We ran transition-state theory on rev-vdW-DF2//r²SCAN+rVV10 on MoCl5 adsorbed on a full inhibitor layer of butylphosphonic acid (bound by BuPO3H2 → PC4H10O3* + H*; 3.8 per nm²) on pristine C54-TiSi2(001) (in-plane cell area 1.57 nm², pressure of the gas 10 Pa) (remark: not checked against measurements; each molecule is taken to wait as the bound ion; the adsorbed precursor is ionized, so this holds only at about one per cell; the slab has a lower form; with estimated vibrations) and found that its base-10 logarithm of the equilibrium fractional coverage of the intact adsorbate at 400 °C, without reactions is -1.4.
We ran rev-vdW-DF2//r²SCAN+rVV10 on the reaction SiH2Cl2(g) → SiHCl2* + H* (dissociative adsorption) at the two atoms of one dimer (bare Si and bare Si) on clean Si(001)-2×1 with −3.0% in-plane biaxial strain (2.22 nm² supercell) (remark: r2SCAN+rVV10 missed its lab check on barriers) and found that its transition-state energy relative to the adsorbed state is 0.35 eV, its apparent barrier referenced to separated reactants is -0.12 eV, its reverse reaction barrier is 2.01 eV and its overall activation energy, largest rise from any state to a later one is 0.35 eV.
We ran r²SCAN-D4/SMD//B3LYP-D4 with no outer waters on the aqueous conversion of [CrCl(OH)3(H2O)2]⁻ (octahedral, quartet) to [CrCl(OH)3(H2O)]⁻ (square pyramidal, quartet) (atom balance closed with H2O(liq)) (remark: not checked against measurements) and found that its standard Gibbs energy change (ΔG°, 25 °C) is 17.6 kJ/mol.
We ran optB88-vdW//rev-vdW-DF2 on IrCl(CO)3 on the Al/Ir-terminated (110) surface of IrAl (remark: the same calculation in rev-vdW-DF2 missed its lab check; some starts fell apart, so it may be short-lived) and found that its adsorption energy E_ads (negative = bound) is -2.91 eV and its formation energy referenced to solid Ir and gas-phase CH4, H2O, HCl and H2 is 3.01 eV.
We ran r²SCAN+rVV10 + transition-state theory with a kT/h prefactor on host Hf-O bond close to the interface of an amorphous HfO2 film on amorphous InGa3Zn2O8 (3.0 Å into the amorphous HfO2 from interface 1, total charge 0, reaction: among the atoms of Hf-O + HF, a step that breaks O-Hf, O-H, O-Hf, O-Hf, Hf-O, Hf-O and Hf-F and forms Zn-O, O-Hf, O-Hf, O-Hf, O-Hf, O-Hf, O-H, Hf-F, Hf-O, Hf-F and Hf-O) (remark: one path at one site in one model; a more direct path may be much lower; may include a change elsewhere in the stack; more than one step, with one saddle converged; not checked against measurements) and found that its log10 of the ZPE-corrected forward rate constant in s⁻¹ at 125 °C is -0.3, its log10 of the ZPE-corrected forward rate constant in s⁻¹ at 400 °C is 5.3, its common logarithm of the zero-point-corrected back-reaction rate in s⁻¹ at 125 °C is -0.1 and its common logarithm of the zero-point-corrected back-reaction rate in s⁻¹ at 400 °C is 5.4.
We ran r²SCAN + harmonic transition-state theory on a Si dangling bond with three Si back-bonds near the SiO2/Si0.75Ge0.25(001) interface, the Si0.75Ge0.25 strained to Si (0.8 Å into the Si0.75Ge0.25 from interface 2, total charge 0, reaction: Si• + HF → Si-F + H) (remark: one path at one site in one model; the released atom ends up bonded, not free; only H's modes are counted; no tunnelling; not checked against measurements) and found that its kf,H/kf,D at 125 °C is 4.9 and its kf,H/kf,D at 400 °C is 2.6.
We ran HSE06 on an O vacancy near the interface of amorphous SiO2 on amorphous InGaZnO4 (4.2 Å into the amorphous InGaZnO4 from interface 1, at a site bonded to 1 Ga + 2 In) (remark: one site in one model; a nearby site is lower; a lower state of another sort isn't counted; not converged with the cell's size; a lower structure may be missing; this method missed its lab check) and found that its U_eff (q = +1) is -0.57 eV.
We ran scalar-relativistic r²SCAN on the W + W system (two neutral atoms in free space) (screened-to-unscreened ratio of the internuclear potential, for the lowest state found) (remark: not checked against measurements; lacks spin-orbit coupling, which matters here) and found that its screening function Φ(R = 1.8 Å) is -3.82e-05 and its screening function Φ(R = 2 Å) is -8.9e-05.
When Si2H6 on an otherwise clean Ir(111) surface (coverage 0.98 per nm², reacted: split into Si2H2 (on Ir) and 4 × H (on Ir), 4 Si-H bonds opened) is calculated with RPBE (remark: the same calculation in r2SCAN+rVV10 missed its lab check), the E_ads for reactive adsorption from the gas phase (negative if exothermic) is -4.23 eV.
We ran r²SCAN+rVV10 on RuCp2 adsorbed on bare wurtzite ZnO(10-10) (coverage 0.75 per nm², intact) and found that its net QTAIM charge of the adsorbate is 0.17 e and its VL shift upon adsorption is -1.13 eV.
We ran RPBE//rev-vdW-DF2 on dissociation of adsorbed AlHBr2 into AlHBr* and Br* on Al-terminated Al3Ti(110) (remark: this method puts whole depositions too far uphill) and found that its energy change of the surface reaction, each species adsorbed on its own is 0.19 eV.
When a 2-atom Rh cluster on TiN(111) terminated by a complete NH layer at the positions of the next N layer (unreacted with the surface) is calculated with PBEsol (remark: the same calculation in r2SCAN+rVV10 missed its lab check; rests on an intact structure that is metastable against reacting with the surface; an idealized termination; the flat form isn't level), the energy of the heaped or upright form less the flat-lying form is 0.63 eV.
We ran B2GP-PLYP-D3(BJ)//ωB97X-D3(BJ) on the gas-phase reaction e + RuO2H2 → Ru(O)H2 + O⁺ + 2e (remark: not checked against measurements) and found that its thermodynamic threshold energy at 0 K is 19.47 eV.
When SiMe4 adsorbed on α-cristobalite SiO2(101) with 4.9 Si-CH3 per nm² (molecular adsorption, coverage 0.61 nm⁻²) is calculated with RPBE-D3//r²SCAN+rVV10 (remark: not checked against measurements), the adsorption energy (negative if bound) is -0.36 eV.
We ran RPBE//rev-vdW-DF2 on CH3CHCH2(ads) → CH2CHCH2(ads) + H(ads) on CoSi(100) with mixed Co/Si termination and found that its forward activation barrier from the adsorbed reactant is 0.76 eV and its apparent activation barrier, referenced to the gas-phase reactant is 0.27 eV.
When a free pair of neutral germanium and silver atoms (lowest unrestricted SCF solution located) is calculated with scalar-relativistic r²SCAN, the expectation value of S² at a separation of 0.7 Å is 0.76, the expectation value of S² at a separation of 0.8 Å is 0.76, the expectation value of S² at a separation of 0.9 Å is 0.76, the expectation value of S² at a separation of 1 Å is 3.76, the expectation value of S² at a separation of 1.1 Å is 3.76 and the expectation value of S² at a separation of 1.2 Å is 3.76.
We ran r²SCAN on HSE06 geometries on an Al vacancy (VAl) in theta-Al2O3 (q = +1, S = 1, 4-coordinate Al site, mean Al–O distance 1.77 Å, near-C1 symmetry) (remark: the state is in doubt) and found that its total spin-up minus spin-down population of the Al atoms is -0.02 electrons and its total spin-up minus spin-down population of the O atoms is 2.02 electrons.
When the gas-phase reaction Ti(tBu)(OMe)3 → TiH(OMe)3 + Me2C=CH2 is calculated with r²SCAN-D4//PBE0-D3(BJ) (remark: not checked against measurements), the enthalpy of activation, ΔH‡, at T = 298 K for one step is 143.2 kJ/mol.
We ran TASK on near-interfacial V_O in an amorphous Al2O3/SiO2 bilayer, both layers amorphous (5.2 Å deep in the a-Al2O3 layer measured from interface 1, bonded to 4 Al) (remark: one site in one model; a metastable level in HSE06; includes a wider rearrangement of the stack; not converged with the cell's size; the same calculation in HSE06 missed its lab check) and found that its (+1/0) charge transition level above the a-Al2O3 VBM is 3.50 eV.
When gaseous SO(OH) (name: hydroxooxosulfur) is calculated with ωB97M-V//ωB97X-D3(BJ), the S 3p character of the excess-electron orbital in the relaxed anion is 52 %, the O 2p character of the excess-electron orbital in the relaxed anion is 43 %, the added-electron orbital character not attributable to occupied free-atom shells (geometry-optimized anion) is 5 % and the root-mean-square radius of the excess electron's orbital at the optimized anion geometry is 1.5 Å.
When the gas-phase reaction Ni(CO)3(PF3) → Ni(CO)3 + PF3 is calculated with ωB97M(2)//PBE0-D3(BJ) (remark: this method missed its lab check), the bond dissociation enthalpy, ΔH_298 is 150.5 kJ/mol.
We ran r²SCAN+rVV10 on the reaction Si-N + H2O → Si-OH + H-N of one molecule with one Si-N bond in H-containing amorphous SiBCN (8 at.% H, simulated as Si28B24N54C8H10) (attack on Si (linked to 3 N, 1 C) with N leaving (linked to 1 B, 2 Si, at 108° and 117° to the breaking bond), for one representative linkage of 1.72 Å) (remark: barely checked against measurements; the glass is a bond-switching model; other bonds change too; this glass's gap and easiest reactions may be those of defects; probably about 0.2 eV too low, to judge by coupled cluster on molecules; includes the molecule's move from another atom, where it may react more easily; the attacked bond doesn't fully break) and found that its Ea (from the molecule's lowest state next to the bond) is 1.36 eV.
When the reaction CH3* → CH2* + H* on Al/Ni-terminated NiAl(110) precovered with 5.3 CH3 per nm² (supercell area of 0.94 nm²) is calculated with r²SCAN+rVV10//rev-vdW-DF2 (remark: not checked against measurements), the energy change of the surface reaction, each species adsorbed on its own is 0.28 eV.
We ran optB88-vdW//rev-vdW-DF2 on the reaction Ni(tmeda)Cl* → NiCl* + tmeda* on Ni/Si-terminated NiSi(111) (tmeda: tetramethylethylenediamine) (remark: this method puts whole depositions too far uphill) and found that its energy change of the surface reaction, each species adsorbed on its own is -0.17 eV.
We ran rev-vdW-DF2 with HSE06 band edges on H on O's site in wurtzite BeO (P63mc) (with the pure elements as reservoirs) (remark: not checked against measurements) and found that its formation energy with the Fermi level at midgap is 6.70 eV and its preferred defect charge q with the electron chemical potential at mid-gap is 1 e.
We ran r²SCAN+rVV10 on the perovskite polymorph of CaZrO3 ((111) layer biaxially strained by +2%, P21/c space group) (remark: not checked against measurements) and found that its O contribution to the valence band maximum is 0.96, its Zr character of the CBM is 0.86, its O character of the CBM is 0.08 and its Ca character of the CBM is 0.06.
We ran ωB97X-D3(BJ) on gaseous AlF2Br (name: bromodifluoroaluminium) and found that its net Hirshfeld charge on the Al atom is 0.71 e, its per-atom F Hirshfeld charge is -0.29 e and its net Hirshfeld charge on the Br atom is -0.14 e.
When a surface Mo atom (bonded to 10 Mo, and to 2 C of the adsorbate; 0.1 Å above the adsorbate-free surface's top heavy atom; one of 2 alike) beside intact adsorbed benzene on clean Mo(110) surface (at a coverage of 0.89/nm²) is calculated with RPBE ΔSCF on r²SCAN+rVV10 geometries (remark: its lab check passed, but had no case like this), the binding energy of the Mo 3d5/2 photoemission line (zero at the Fermi level, calibrated using one measured line) is 227.75 eV and the molybdenum 3d5/2 core-electron binding energy shift (ΔCEBE) from the same level in the substrate is -0.14 eV.
When the aqueous conversion of [CuI(H2O)3] (distorted tetrahedral, singlet) to [CuI(H2O)] (linear, singlet) (atom balance closed with H2O(liq)) is calculated with LC-ωPBE-D3(BJ)/SMD//B3LYP-D4 with no outer waters (remark: not checked against measurements), the standard Gibbs energy change (ΔG°, 25 °C) is -14.0 kJ/mol.
When HNMe2 adsorbed on fluorinated bixbyite In2O3(111), with 3.4 bridging F per nm² (molecular adsorption, coverage 0.56 nm⁻²) is calculated with r²SCAN+rVV10, the shortest N_ads–In_surf bond distance is 2.31 Å, the shortest H···F hydrogen-bond distance (adsorbate N-H donor) is 2.00 Å and the largest change in C–N bond distance upon adsorption is 0.022 Å.
We ran r²SCAN on the N_O defect in amorphous Ga2O3 (charge +1, as N bonded to an O, with O bonded to Ga at 1.88 Å, Ga at 2.10 Å, and N bonded to Ga at 1.87 Å, Ga at 2.00 Å) (remark: a learned potential made the glass) and found that its d(O–N) is 1.511 Å, its highest harmonic frequency from a partial Hessian of the defect atoms only is 829 1/cm, its Bader partial charge on that oxygen is -0.91 e and its Bader partial charge on that nitrogen is -0.93 e.
When the Pd_Al defect 4.9 Å beneath the Al/Sc-terminated (111) surface of Al3Sc is calculated with r²SCAN+rVV10 on rescaled rev-vdW-DF2 geometries (remark: the same calculation in rev-vdW-DF2 missed its lab check on pure metals), the substitution energy E_sub (Pd on the Al site, elemental solid reference states) is -0.88 eV.